{"compound": "Ba5Sb2OS", "space_group": "P4/mmm", "method": "PBEsol+D3(BJ)", "electron effective mass [m_e]": 0.16}
{"compound": "SrPbZr3O8", "space_group": "Cm", "method": "r²SCAN+rVV10", "remark": "doubtful", "electron effective mass [m_e]": 1.77}
{"compound": "Sc6WO12", "space_group": "R-3", "system": "under 4.5 GPa pressure", "method": "LAK", "remark": "doubtful", "electron effective mass [m_e]": 4.77}
{"compound": "AgBi2S3Cl", "space_group": "P21/m", "system": "biaxial ε∥ = +2%, (001) plane", "method": "DFT (PBEsol)", "electron effective mass [m_e]": 0.30}
{"compound": "K2Li2HfS4", "space_group": "C2/m", "system": "+1.12% shear strain between [010] and [001]", "method": "r2SCAN meta-GGA", "remark": "doubtful", "electron effective mass [m_e]": 0.55}
{"compound": "KH2PO3Te", "space_group": "Cm", "method": "DFT (PBEsol)", "electron effective mass [m_e]": 0.60}
{"compound": "TiGeO4", "space_group": "Cm", "method": "PBEsol+U", "electron effective mass [m_e]": 0.82}
{"compound": "Ca4Hf3O10", "space_group": "I4/mmm", "method": "N12", "electron effective mass [m_e]": 0.55}
{"compound": "InSnS3", "space_group": "C2/m", "method": "rev-vdW-DF2", "electron effective mass [m_e]": 0.26}
{"compound": "RbClF6", "space_group": "R-3m", "method": "DFT-LDA", "remark": "doubtful", "electron effective mass [m_e]": 1.57}
{"compound": "C8H12O4", "space_group": "P-1", "system": "under 8 GPa pressure", "method": "optB88-vdW", "electron effective mass [m_e]": 2.73}
{"compound": "SbSnPS6", "space_group": "R3", "method": "LAK", "electron effective mass [m_e]": 0.40}
{"compound": "delafossite LaCuO2", "system": "biaxial ε∥ = +1.6%, (10-10) plane", "method": "DFT (PBEsol)", "electron effective mass [m_e]": 0.78}
{"compound": "Cu2CdGeSeS3", "space_group": "P1", "method": "HLE16", "electron effective mass [m_e]": 0.26}
{"compound": "C8H21NO4Te", "space_group": "P-1", "method": "DFT-LDA", "remark": "doubtful", "electron effective mass [m_e]": 2.38}
{"compound": "Mg4WTe3O16", "space_group": "C2", "system": "biaxial ε∥ = -1%, (001) plane", "method": "r2SCAN meta-GGA", "electron effective mass [m_e]": 0.59}